Relaxed structures from a DFT study of one CO molecule in amorphous As2Se3

They can include metastable forms, forms that only their symmetry keeps from distorting, and reference structures, such as a clean host or a free molecule. Many lattices were held, and may come from another functional. Learned potentials proposed many of the starting structures, and made any amorphous part.

A cell of the film with one added CO (42 As, 1 C, 1 O and 63 Se atoms), relaxed in r2SCAN+rVV10:
107
Lattice="14.9012 -0.2211 -0.0206 -0.2177 14.3998 -0.0265 -0.032 -0.0269 14.0221" pbc="T T T"
As 10.998 9.768 0.115
Se 1.767 12.004 0.173
As 5.654 6.157 0.438
As 12.371 3.59 0.497
As 4.637 1.24 0.687
As 2.077 4.164 0.878
As 1.118 0.548 1.019
As 9.363 5.344 1.183
Se 1.286 6.429 1.406
Se 13.599 11.912 1.738
Se 6.357 10.664 1.851
Se 0.552 2.763 2.069
Se 4.12 3.759 2.232
Se 8.373 2.453 2.333
Se 9.536 7.501 2.286
As 3.993 10.424 2.362
As 8.71 12.599 2.428
Se 10.846 13.822 2.665
Se 3.459 0.058 2.765
As -0.156 10.253 2.808
As 7.205 7.479 2.886
As 6.682 0.92 3.019
Se 12.64 8.917 3.048
As 10.541 2.708 3.437
As 13.229 6.579 3.434
Se 4.095 8.256 3.433
Se 0.728 6.893 3.646
Se 9.35 10.664 3.772
As 7.127 9.753 3.941
As 3.415 2.118 3.951
Se 14.738 0.117 4.213
Se 7.443 13.531 4.233
Se 13.557 3.494 4.452
Se 3.807 11.491 4.533
Se 10.835 0.641 4.684
Se 5.651 1.96 4.932
As 7.361 5.998 4.942
As 13.172 12.625 4.919
Se 0.145 11.312 4.963
Se 10.019 4.238 5.208
As 4.214 9.368 5.626
Se 5.12 6.275 5.744
Se 12.789 6.717 5.797
As 13.798 1.546 5.859
As 12.257 4.432 6.215
Se 8.716 7.591 6.237
Se 1.935 9.062 6.395
Se 11.848 9.862 6.581
Se 1.12 2.306 6.812
Se 2.007 5.451 7.027
Se 2.356 13.473 6.989
As 8.549 1.01 7.126
As 5.022 4.211 7.097
Se 13.159 13.213 7.275
Se 9.102 13.118 7.449
Se 5.674 11.861 7.513
Se 7.379 4.052 7.622
As 13.59 10.872 7.917
As 7.185 8.272 7.98
Se 10.457 2.12 8.068
As 0.432 4.095 8.267
As 2.175 7.555 8.27
As 1.245 0.132 8.71
As 10.905 9.089 8.669
Se 8.652 10.058 8.688
As 3.89 12.824 8.729
O 11.1 5.848 8.849
Se 14.749 7.559 8.831
Se 7.005 0.815 9.001
As 7.348 12.856 9.041
Se 4.571 5.05 9.302
C 10.224 5.256 9.283
As 2.599 10.867 9.55
Se 3.012 1.592 9.607
As 6.88 4.769 9.91
Se 12.156 10.756 9.883
Se 13.25 1.274 10.025
Se 7.722 7.05 9.992
As 10.872 0.849 10.086
Se 0.872 12.39 10.241
Se 1.477 3.219 10.302
As 12.853 3.55 10.789
As 0.314 8.737 11.047
As 10.489 2.893 11.523
Se 4.075 10.838 11.504
As 4.005 7.528 11.702
As 9.304 12.075 11.737
Se 13.17 7.525 11.792
As 6.416 -0.034 11.991
Se 1.66 6.967 12.012
Se 9.906 8.801 12.199
Se 4.534 5.267 12.415
As 3.011 12.878 12.379
Se 8.064 10.185 12.651
Se 6.206 2.152 12.777
Se 14.057 3.636 12.846
Se 8.363 13.958 12.935
Se 14.223 -0.053 13.302
Se 2.581 1.408 13.362
Se 7.747 5.681 13.422
As 14.305 11.98 13.409
Se 11.121 12.102 13.365
Se 10.992 1.815 13.583
Se 11.158 5.501 13.656
Se 4.957 8.391 13.765
Se 13.106 8.559 13.911
Se 4.978 13.203 13.888

A cell of the film with one added CO (42 As, 1 C, 1 O and 63 Se atoms), relaxed in r2SCAN+rVV10:
107
Lattice="14.9012 -0.2211 -0.0206 -0.2177 14.3998 -0.0265 -0.032 -0.0269 14.0221" pbc="T T T"
As 10.924 9.774 0.156
Se 1.724 12.137 0.248
As 12.23 3.765 0.387
As 5.518 6.089 0.416
As 4.589 1.329 0.704
As 9.159 5.357 0.922
As 1.039 0.639 1.035
As 1.956 4.258 0.954
Se 1.152 6.514 1.527
Se 13.549 11.921 1.759
Se 6.231 10.697 1.85
Se 0.396 2.838 2.074
Se 9.428 7.478 2.092
Se 8.458 2.35 2.323
Se 3.985 3.859 2.327
As 8.646 12.594 2.44
As 3.891 10.488 2.484
Se 3.428 0.109 2.736
As 7.104 7.483 2.707
Se 10.833 13.706 2.748
As 14.722 10.041 2.779
As 6.671 0.943 3.02
Se 12.603 8.943 3.067
As 10.645 2.54 3.438
Se 4.003 8.293 3.495
As 13.181 6.623 3.566
Se 9.268 10.628 3.732
Se 0.671 6.965 3.789
As 7.058 9.693 3.882
As 3.358 2.141 3.98
Se 7.376 13.529 4.246
Se 14.805 0.186 4.281
Se 13.57 3.522 4.585
As 7.351 5.907 4.656
Se 3.913 11.505 4.68
Se 10.852 0.521 4.779
Se 5.605 1.996 4.921
Se 0.269 11.367 4.908
Se 10.053 4.241 5.015
As 13.28 12.671 4.981
Se 5.175 6.207 5.595
As 4.278 9.342 5.708
Se 8.881 7.476 5.802
Se 12.742 6.729 5.936
As 13.876 1.578 5.97
As 12.142 4.442 6.269
Se 12.235 9.859 6.502
Se 2.004 9.157 6.56
Se 1.21 2.371 6.885
As 8.524 0.84 7.107
As 5.016 4.248 7.091
Se 2.103 5.549 7.117
Se 2.423 13.498 7.076
Se 7.384 3.759 7.307
Se 13.305 13.249 7.345
Se 9.157 12.977 7.484
Se 5.686 11.76 7.587
As 7.706 7.809 7.852
Se 10.363 2.116 8.015
As 13.834 10.929 7.967
As 0.548 4.162 8.348
As 2.208 7.622 8.409
As 11.253 8.954 8.529
Se 8.966 9.765 8.502
As 1.354 0.228 8.781
As 3.943 12.791 8.815
Se 14.756 7.558 8.889
Se 7.032 0.654 9.031
As 7.407 12.711 9.085
Se 5.044 5.27 9.263
Se 8.774 6.397 9.503
As 7.315 4.471 9.627
Se 3.154 1.671 9.654
As 2.598 10.894 9.697
Se 12.305 10.688 9.839
Se 13.271 1.476 9.937
As 10.932 0.879 10.017
O 6.008 9.013 10.011
Se 0.908 12.481 10.334
Se 1.641 3.314 10.364
As 12.745 3.725 10.722
C 6.122 8.15 10.752
As 0.149 8.719 11.139
As 10.416 2.925 11.409
Se 4.038 10.936 11.676
Se 12.952 7.553 11.788
As 9.296 12.103 11.772
As 3.628 7.408 11.878
As 6.399 0.012 12.018
Se 1.308 6.882 12.213
Se 9.845 8.855 12.215
As 2.977 12.99 12.447
Se 4.275 5.174 12.483
Se 8.023 10.256 12.713
Se 6.195 2.208 12.751
Se 13.952 3.732 12.786
Se 8.366 14.011 12.932
Se 7.548 5.836 13.209
Se 14.143 -0.004 13.329
Se 2.521 1.52 13.4
Se 10.946 5.552 13.394
As 14.277 12.033 13.44
Se 11.1 12.116 13.413
Se 10.899 1.926 13.519
Se 4.668 8.304 13.894
Se 12.995 8.512 13.954
Se 4.95 13.321 13.966

A cell of the film with one added CO (42 As, 1 C, 1 O and 63 Se atoms), relaxed in r2SCAN+rVV10:
107
Lattice="14.9012 -0.2211 -0.0206 -0.2177 14.3998 -0.0265 -0.032 -0.0269 14.0221" pbc="T T T"
As 10.851 9.741 0.149
Se 1.717 12.134 0.255
As 12.17 3.82 0.35
As 5.509 6.133 0.367
As 4.56 1.354 0.694
As 9.03 5.364 0.713
As 1.887 4.25 0.932
As 1.011 0.64 1.049
Se 1.124 6.52 1.51
Se 6.231 10.64 1.837
Se 13.534 11.919 1.773
Se 0.343 2.826 2.084
Se 9.432 7.368 2.057
Se 3.947 3.883 2.274
Se 8.487 2.407 2.363
As 8.616 12.597 2.425
As 3.89 10.415 2.465
Se 3.432 0.146 2.735
As 7.125 7.442 2.736
Se 10.802 13.712 2.712
As 14.692 10.033 2.793
As 6.679 1.003 3.018
Se 12.573 8.932 3.068
As 10.688 2.542 3.461
Se 4.012 8.243 3.525
As 13.164 6.615 3.574
Se 9.262 10.643 3.721
Se 0.655 6.961 3.776
As 7.069 9.669 3.882
As 3.349 2.19 3.96
Se 7.344 13.554 4.224
Se 14.837 0.18 4.303
Se 13.597 3.528 4.603
Se 3.875 11.479 4.644
As 7.386 5.899 4.712
Se 10.865 0.495 4.769
Se 5.589 2.052 4.913
Se 0.228 11.351 4.928
Se 10.101 4.245 5.035
As 13.268 12.691 4.986
Se 5.213 6.204 5.675
As 4.288 9.345 5.713
Se 8.879 7.507 5.832
As 13.911 1.585 5.984
Se 12.767 6.736 5.951
As 12.181 4.449 6.3
Se 12.179 9.88 6.535
Se 2.015 9.169 6.571
Se 1.241 2.392 6.896
As 8.554 0.792 7.113
Se 2.383 13.515 7.065
As 5.094 4.251 7.181
Se 2.138 5.568 7.153
Se 7.461 3.715 7.275
Se 5.677 11.934 7.448
Se 13.284 13.259 7.355
Se 9.159 12.916 7.496
Se 10.42 2.052 7.99
As 7.846 7.642 7.993
As 13.816 10.941 7.965
As 0.572 4.181 8.359
As 2.163 7.644 8.437
As 11.268 8.968 8.588
Se 8.954 9.693 8.605
As 1.345 0.25 8.789
As 3.923 12.822 8.777
Se 14.703 7.58 8.868
Se 7.104 0.66 9.075
As 7.374 12.692 9.065
O 5.065 9.098 9.165
Se 5.255 5.251 9.362
Se 9.067 6.206 9.486
As 7.503 4.352 9.622
Se 3.162 1.666 9.672
As 2.577 10.917 9.685
Se 13.305 1.476 9.945
C 5.792 8.563 9.866
Se 12.324 10.717 9.872
As 10.981 0.823 10.001
Se 0.905 12.512 10.333
Se 1.66 3.324 10.377
As 12.729 3.721 10.704
As 0.093 8.772 11.108
As 10.415 2.869 11.376
Se 4.032 10.947 11.664
As 3.606 7.385 11.847
Se 12.924 7.56 11.786
As 9.278 12.123 11.774
As 6.394 0.037 12.027
Se 9.846 8.876 12.147
Se 1.272 6.948 12.186
As 2.97 12.996 12.455
Se 4.107 5.153 12.587
Se 7.974 10.23 12.582
Se 6.155 2.24 12.72
Se 13.92 3.764 12.779
Se 7.48 6.07 13.035
Se 8.348 14.015 12.962
Se 10.878 5.548 13.26
Se 14.112 -0.016 13.355
Se 2.482 1.518 13.4
Se 10.882 1.934 13.518
As 14.265 12.023 13.459
Se 11.05 12.096 13.45
Se 4.644 8.33 13.842
Se 12.939 8.5 13.963
Se 4.94 13.34 13.973

A cell of the film with one added CO (42 As, 1 C, 1 O and 63 Se atoms), relaxed in r2SCAN+rVV10:
107
Lattice="14.9012 -0.2211 -0.0206 -0.2177 14.3998 -0.0265 -0.032 -0.0269 14.0221" pbc="T T T"
Se 4.977 13.414 0.025
As 10.97 9.826 0.124
As 12.345 3.61 0.365
As 5.683 6.233 0.405
Se 1.744 12.172 0.383
As 4.595 1.469 0.624
As 1.814 4.356 0.698
As 1.078 0.735 1.133
As 9.269 5.398 1.172
Se 1.052 6.604 1.357
Se 13.524 11.848 1.829
Se 8.82 2.066 1.907
Se 3.942 4.083 1.9
Se 6.26 10.701 1.876
Se 0.439 2.956 2.068
Se 9.489 7.589 2.22
As 8.64 12.632 2.43
As 3.914 10.496 2.492
As 6.799 1.103 2.697
As 7.162 7.537 2.819
As 14.69 9.94 2.814
Se 10.887 13.621 2.789
Se 3.577 0.455 2.886
Se 12.552 8.9 3.097
As 10.766 2.473 3.345
As 13.087 6.55 3.47
Se 3.99 8.288 3.472
Se 0.589 6.845 3.659
As 3.633 2.626 3.844
Se 9.229 10.746 3.839
As 7.043 9.763 3.955
Se 7.322 13.709 4.114
Se 6.084 2.864 4.165
Se 14.791 0.108 4.277
Se 13.589 3.466 4.668
Se 3.94 11.494 4.698
Se 10.854 0.502 4.762
As 7.367 6.015 4.832
Se 9.981 4.147 4.866
Se 0.217 11.228 4.97
As 13.266 12.579 4.951
Se 5.09 6.16 5.579
As 4.282 9.31 5.695
Se 12.626 6.652 5.834
As 13.874 1.471 6.001
C 4.5 0.828 6.134
Se 8.66 7.685 6.082
As 12.027 4.378 6.219
O 5.405 0.153 6.301
Se 2.017 9.079 6.558
Se 12.034 9.779 6.585
Se 1.229 2.207 6.843
Se 2.056 5.456 7.042
As 8.436 0.851 7.104
As 4.985 4.187 7.072
Se 2.187 13.169 7.18
Se 13.197 13.158 7.322
Se 7.362 3.824 7.406
Se 9.019 12.954 7.393
Se 5.58 11.485 7.849
Se 10.321 2.087 7.956
As 13.706 10.836 7.959
As 7.419 7.991 8.129
As 0.563 4.001 8.286
As 2.192 7.498 8.373
As 11.086 8.928 8.648
Se 8.825 9.851 8.75
As 1.249 0.05 8.862
Se 14.744 7.49 8.868
As 3.835 12.683 8.896
Se 7.023 0.633 9.091
As 7.39 12.691 9.105
Se 4.846 5.188 9.249
Se 3.113 1.452 9.667
As 7.12 4.51 9.731
Se 8.416 6.549 9.771
Se 12.242 10.636 9.899
As 2.518 10.843 9.857
As 10.834 0.902 9.996
Se 13.203 1.37 9.95
Se 1.648 3.172 10.311
Se 0.813 12.428 10.496
As 12.754 3.668 10.623
As 0.228 8.711 11.077
As 10.422 2.977 11.376
As 3.942 7.556 11.727
As 9.292 12.098 11.714
Se 13.094 7.496 11.842
Se 4.032 10.907 11.768
As 6.377 -0.049 12.028
Se 1.604 6.972 12.068
Se 9.898 8.826 12.223
Se 4.522 5.313 12.414
Se 6.174 2.192 12.639
Se 8.042 10.208 12.615
As 2.98 12.99 12.556
Se 13.98 3.794 12.669
Se 8.342 13.96 12.934
Se 7.75 5.776 13.346
Se 11.117 12.141 13.33
Se 2.474 1.502 13.371
Se 11.026 1.833 13.367
Se 14.124 0.037 13.537
As 14.319 12.069 13.549
Se 11.065 5.509 13.63
Se 4.907 8.451 13.759
Se 13.055 8.58 13.929

A cell of the film with one added CO (42 As, 1 C, 1 O and 63 Se atoms), relaxed in r2SCAN+rVV10:
107
Lattice="14.9012 -0.2211 -0.0206 -0.2177 14.3998 -0.0265 -0.032 -0.0269 14.0221" pbc="T T T"
Se 4.59 8.563 -0.01
Se 5.022 13.553 0.023
As 10.616 9.628 0.113
Se 1.752 12.441 0.54
As 4.67 1.556 0.767
C 14.019 5.853 0.762
As 2.177 4.462 1.2
As 1.121 0.906 1.282
Se 9.212 6.979 1.602
Se 6.154 10.76 1.907
Se 13.494 11.694 1.864
Se 8.867 2.499 2.095
Se 1.728 6.696 2.102
As 8.689 12.511 2.098
Se 0.534 3.143 2.282
Se 4.314 3.962 2.374
Se 10.861 13.65 2.362
As 7.015 7.337 2.515
As 6.961 1.256 2.744
Se 3.692 0.327 2.819
As -0.13 10.044 2.784
As 3.988 10.912 3.015
Se 12.636 8.725 3.068
As 10.986 2.518 3.347
Se 9.332 10.607 3.486
As 13.174 6.443 3.726
As 7.172 9.557 3.741
Se 3.964 8.632 3.801
Se 7.401 13.651 3.81
As 3.779 2.35 4.112
Se 0.658 6.793 4.184
Se 0.184 0.365 4.361
Se 11.022 0.346 4.486
As 7.386 5.86 4.524
Se 6.076 2.163 4.83
Se 13.591 3.419 4.763
Se 10.128 4.072 4.943
Se 0.414 11.156 4.887
As 13.522 12.586 4.864
Se 4.617 11.653 5.238
Se 5.247 6.129 5.582
Se 8.851 7.472 5.664
As 14.124 1.477 6.079
Se 12.778 6.586 6.111
As 4.546 9.381 6.057
As 12.074 4.297 6.397
Se 12.418 9.716 6.53
As 8.535 0.656 6.675
Se 1.433 2.437 6.852
Se 8.792 12.665 6.87
Se 2.262 9.24 6.976
As 5.272 4.248 7.201
Se 13.379 13.179 7.227
Se 2.483 13.371 7.196
Se 2.414 5.575 7.33
Se 7.636 3.708 7.365
Se 10.607 1.501 7.645
As 7.775 7.715 7.817
As 13.835 10.945 8.042
Se 8.951 9.754 8.337
Se 5.587 11.259 8.336
As 0.723 4.168 8.359
As 11.249 9.001 8.548
Se 7.055 0.549 8.632
As 2.623 7.596 8.715
As 1.423 0.221 8.841
As 7.565 12.67 8.919
As 3.937 12.805 9.048
Se 5.368 5.353 9.34
Se 9.096 6.396 9.332
Se 0.365 7.31 9.51
As 10.475 0.189 9.7
As 7.609 4.499 9.669
Se 3.212 1.608 9.779
Se 12.099 10.904 9.754
As 2.499 11.056 10.009
As 12.621 2.5 10.083
Se 12.761 0.071 10.434
Se 1.612 3.189 10.414
Se 0.831 12.712 10.526
As 10.199 2.442 10.731
As -0.129 9.162 11.016
Se 12.778 7.672 11.623
As 9.177 12.031 11.788
Se 13.551 3.622 11.932
Se 4.037 11.173 11.914
As 6.34 0.145 12.003
As 3.209 8.222 12.044
Se 9.661 8.861 12.045
Se 3.349 5.793 12.292
Se 10.429 5.471 12.507
Se 7.027 6.345 12.459
Se 7.766 10.189 12.496
Se 6.211 2.365 12.635
As 2.959 13.235 12.668
Se 8.279 13.965 12.926
Se 10.518 1.874 13.042
Se 1.108 8.776 13.062
Se 2.513 1.745 13.539
Se 10.944 11.97 13.487
As 11.798 3.773 13.608
As 14.354 12.23 13.659
Se 14.064 0.185 13.788
O 14.457 5.649 13.757
As 5.091 6.167 13.928
Se 12.684 8.416 13.865
As 8.53 5.225 13.983

A cell of the film with one added CO (42 As, 1 C, 1 O and 63 Se atoms), relaxed in r2SCAN+rVV10:
107
Lattice="14.9012 -0.2211 -0.0206 -0.2177 14.3998 -0.0265 -0.032 -0.0269 14.0221" pbc="T T T"
Se 12.905 8.409 0.038
Se 4.963 13.476 -0.017
As 11.887 3.654 0.124
As 10.771 9.6 0.225
As 5.4 6.38 0.259
As 8.812 5.308 0.369
Se 1.728 12.237 0.389
As 4.559 1.463 0.686
As 1.856 4.306 0.936
As 1.007 0.712 1.181
Se 1.12 6.561 1.564
Se 6.309 10.705 1.888
Se 13.512 11.816 1.876
Se 9.442 7.082 1.963
Se 0.318 2.927 2.128
Se 3.971 3.99 2.22
As 8.681 12.628 2.33
Se 8.665 2.625 2.454
Se 10.845 13.781 2.644
Se 3.582 0.258 2.744
As 7.185 7.413 2.726
As 3.996 10.688 2.681
As 14.711 9.918 2.822
As 6.791 1.235 2.915
Se 12.587 8.821 3.12
As 10.834 2.617 3.599
Se 3.994 8.439 3.561
As 13.188 6.524 3.698
Se 9.357 10.717 3.681
Se 0.688 6.905 3.847
As 3.454 2.333 3.948
As 7.2 9.661 3.877
Se 7.318 13.687 4.04
Se 0.099 0.403 4.379
Se 10.955 0.468 4.763
Se 13.668 3.514 4.763
As 7.409 5.928 4.754
Se 5.695 2.216 4.86
Se 4.282 11.578 4.907
As 13.413 12.667 4.94
Se 0.304 11.235 4.956
Se 10.173 4.196 5.259
Se 5.168 6.177 5.584
As 4.48 9.334 5.799
Se 8.749 7.63 5.918
As 14.113 1.559 6.092
Se 12.827 6.705 6.08
As 12.269 4.41 6.489
Se 12.117 9.867 6.497
Se 2.207 9.215 6.728
As 8.531 0.764 6.835
Se 1.447 2.414 6.913
Se 8.987 12.832 7.121
Se 2.387 13.31 7.094
As 5.054 4.331 7.228
Se 2.149 5.662 7.3
Se 13.27 13.241 7.298
Se 7.401 3.735 7.378
As 13.742 10.935 7.927
Se 10.417 1.833 7.96
Se 5.639 11.302 8.023
As 7.663 7.784 8.068
As 0.756 4.068 8.494
As 2.264 7.714 8.62
As 11.174 8.997 8.558
Se 6.934 0.555 8.686
Se 8.882 9.778 8.661
As 1.421 0.128 8.822
As 3.938 12.716 8.864
Se -0.107 7.949 9.022
As 7.49 12.694 8.972
Se 5.189 5.415 9.376
Se 8.951 6.334 9.481
Se 3.31 1.401 9.72
As 7.404 4.47 9.698
Se 12.169 10.799 9.803
As 2.572 10.935 9.863
As 10.303 0.451 9.958
Se 1.873 3.082 10.442
Se 0.867 12.541 10.419
Se 12.621 0.175 10.526
As 12.614 2.627 10.532
O 0.861 5.752 11.094
As 14.681 9.056 11.063
As 10.184 2.631 11.195
Se 4.152 11.123 11.729
Se 12.925 7.584 11.823
As 3.532 7.994 11.925
As 9.249 11.97 11.861
As 6.353 0.045 11.995
Se 9.908 8.797 12.134
C 0.644 5.83 12.219
Se 6.176 2.264 12.61
Se 13.643 3.325 12.567
Se 3.777 5.644 12.6
Se 7.946 10.043 12.572
As 2.939 13.098 12.556
Se 7.309 6.334 12.818
Se 1.405 8.652 12.823
Se 10.72 5.439 12.975
Se 8.264 13.865 13.005
Se 10.447 1.837 13.436
Se 2.42 1.558 13.455
Se 14.042 0.004 13.601
Se 10.99 11.971 13.581
As 14.281 12.037 13.6
Se 4.749 8.687 13.881

A cell of the film with one added CO (42 As, 1 C, 1 O and 63 Se atoms), relaxed in r2SCAN+rVV10:
107
Lattice="14.4986 0.0658 0.3982 0.066 14.5726 -0.5141 0.3982 -0.5143 14.3585" pbc="T T T"
Se 5.741 7.031 0.086
As 1.282 13.308 0.136
Se 8.931 13.321 0.121
As 11.183 3.593 0.28
Se 3.838 5.608 0.347
O 4.732 10.562 0.39
Se 7.125 3.59 0.486
Se 0.588 11.05 0.842
C 5.54 11.262 0.784
Se 12.52 7.154 0.969
As 8.972 8.55 1.424
Se 10.519 10.376 1.421
Se 3.249 13.665 1.488
Se 10.227 1.818 1.595
As 14.418 5.797 1.556
Se 2.234 3.137 1.675
Se 13.353 3.551 1.86
As 4.505 3.983 1.934
As 8.016 12.628 2.242
As 8.275 2.856 2.528
Se 6.207 14.263 2.73
As 9.258 5.139 2.766
Se 7.109 9.271 2.809
Se 12.361 13.22 2.767
As 3.594 7.925 3.114
Se 3.202 10.36 3.378
As 14.409 12.085 3.355
Se 1.205 8.1 3.473
Se 9.392 14.085 3.655
Se 10.229 8.051 3.786
As 2.106 -0.037 3.945
Se 14.476 6.122 3.93
Se 7.296 5.695 3.998
As 2.067 3.493 4.098
Se 3.932 5.017 4.123
Se 11.027 4.708 4.352
Se 13.219 10.346 4.483
As 11.259 11.869 4.463
As 8.026 8.005 4.631
Se 3.611 1.716 4.663
Se 13.415 2.099 4.921
As 10.988 2.377 4.934
Se 3.305 13.181 5.05
Se 4.579 7.927 5.34
As 7.269 -0.007 5.381
As 4.434 10.322 5.442
Se 7.408 2.418 5.587
As 1.359 12.145 6.025
Se 7.887 11.203 6.357
Se 11.535 13.421 6.357
Se 2.327 5.938 6.969
Se 11.236 6.661 7.142
As 13.299 1.753 7.31
Se 14.267 8.585 7.328
Se 2.711 10.583 7.254
As 6.152 12.524 7.33
Se 11.004 2.457 7.397
As 1.806 3.646 7.444
Se 10.929 10.027 7.387
Se 8.197 5.1 7.534
Se 0.727 13.8 7.747
As 7.971 2.726 7.958
As 8.004 9.339 7.951
As 12.365 11.882 7.999
Se 13.941 3.939 8.167
Se 5.582 9.029 8.333
Se 3.878 0.35 8.45
As 0.644 6.887 8.434
Se 7.572 14.163 8.439
As 12.189 8.334 8.563
As 10.168 5.389 8.883
Se 5.93 3.069 9.128
As 2.578 13.439 9.245
As 5.756 11.14 9.456
Se 2.592 3.646 9.751
Se 1.954 8.316 9.866
Se 8.061 10.704 9.938
Se 11.257 12.786 9.936
As 5.666 0.814 9.99
Se 9.428 7.292 10.255
Se 14.566 11.115 10.296
As 0.769 2.395 10.646
As 13.423 13.134 11.017
Se 4.701 5.969 11.064
As 2.397 6.531 11.471
Se 1.784 0.36 11.572
Se 8.61 4.362 11.596
As 4.546 13.578 11.74
Se 12.161 5.178 11.851
Se 8.519 0.741 12.185
As 9.991 6.226 12.337
Se 12.451 8.716 12.275
As 14.387 10.212 12.539
Se 6.609 12.559 12.495
As 5.308 7.769 12.561
Se 1.1 3.554 12.738
Se 2.958 11.893 12.683
As 13.608 6.75 12.991
Se 12.612 1.412 13.22
As 9.258 2.751 13.21
Se 2.986 8.113 13.206
Se 13.224 12.201 13.259
Se 4.823 0.983 13.552
Se 8.351 9.074 13.564
As 10.133 10.623 13.601
As 7.065 0.086 14.083
As 14.746 1.722 14.363

A cell of the film with one added CO (42 As, 1 C, 1 O and 63 Se atoms), relaxed in r2SCAN+rVV10:
107
Lattice="14.4986 0.0658 0.3982 0.066 14.5726 -0.5141 0.3982 -0.5143 14.3585" pbc="T T T"
Se 4.422 5.486 0.141
As 11.844 3.487 0.427
As 1.003 13.911 0.524
Se 7.782 3.261 0.604
Se 8.542 13.63 0.584
Se 12.467 7.078 0.932
As 8.755 8.583 1.315
Se 3.279 14.091 1.294
As 14.552 5.953 1.368
Se 0.341 11.698 1.351
Se 2.655 3.258 1.529
Se 11.038 1.568 1.647
Se 13.821 3.648 1.783
Se 3.99 10.313 1.771
Se 10.081 10.489 1.824
As 4.896 4.078 2.004
As 6.999 12.896 2.268
As 8.983 2.399 2.572
As 3.433 8.082 2.597
Se 1.082 8.592 2.715
As 9.787 4.769 2.889
Se 6.841 8.428 2.919
Se 11.535 13.174 3.132
Se 5.957 0.471 3.255
Se 0.177 6.498 3.306
As 5.444 10.449 3.672
Se 10.292 7.846 3.77
As 13.822 12.616 3.777
As 2.146 3.694 3.883
As 2.214 -0.092 3.95
Se 7.678 5.178 3.958
Se 4.054 5.155 4.073
Se 8.195 12.995 4.371
Se 11.326 4.521 4.726
As 8.236 7.467 4.748
Se 3.649 12.97 4.693
Se 13.125 10.542 4.783
Se 4.165 8.792 4.851
As 10.925 11.601 4.9
Se 13.674 1.648 5.047
Se 3.299 1.805 4.961
As 11.271 2.169 5.188
As 1.746 11.701 5.495
As 6.545 0.1 5.664
Se 7.787 2.149 5.828
Se 7.516 10.319 6.523
Se 11.157 13.347 6.592
As 2.026 4.489 6.915
O 5.821 6.407 6.886
Se 2.29 6.862 6.877
Se 0.752 13.394 6.965
C 5.205 5.495 7.18
As 5.962 11.957 7.246
As 13.867 2.145 7.396
Se 14.137 4.557 7.414
Se 10.993 6.809 7.422
Se 2.924 10.726 7.355
Se 11.487 2.367 7.637
Se 8.372 4.674 7.788
Se 14.035 8.876 7.762
Se 7.584 13.689 7.939
Se 10.674 10.119 8.042
As 8.211 2.298 8.209
Se 3.825 -0.061 8.331
As 12.149 12.035 8.336
As 7.714 8.925 8.535
As 0.768 7.25 8.699
As 2.373 12.775 8.65
As 12.013 8.361 8.983
Se 5.319 8.758 8.987
As 10.266 5.269 9.12
Se 6.021 2.459 9.198
Se 2.718 4.063 9.225
As 5.524 11.048 9.614
As 5.754 0.146 9.815
Se 2.139 8.657 10.108
Se 11.215 13.357 10.127
As 0.766 3.133 10.199
Se 7.825 10.684 10.175
Se 9.204 6.908 10.641
Se 14.094 11.047 10.607
Se 1.56 0.903 10.843
Se 4.851 5.79 10.926
As 13.327 13.253 11.347
Se 8.841 3.689 11.635
As 2.798 6.865 11.63
As 4.053 13.612 11.673
Se 12.212 5.204 11.835
As 6.072 7.505 12.145
Se 8.249 0.225 12.214
Se 1.319 3.907 12.42
As 9.924 5.644 12.563
Se 11.928 8.835 12.645
Se 1.948 12.748 12.621
Se 5.864 12.495 12.833
As 13.872 10.31 12.909
Se 4.578 1.216 13.001
Se 13.023 1.555 12.955
As 13.402 6.956 12.976
Se 3.985 8.448 13.01
As 0.887 1.597 13.084
As 9.588 1.996 13.166
Se 12.819 12.384 13.564
As 6.588 0.13 14.006
Se 6.845 6.14 14.018
Se 7.856 9.476 14.07
As 9.749 10.969 14.065
